- AlCoNiCu (Pmmm): PBEsol lowest zone-centre optic mode frequency (negative when imaginary) 144.1 cm^-1
- HgMg4S5 (I-4): r²SCAN electron band mass 0.32 m0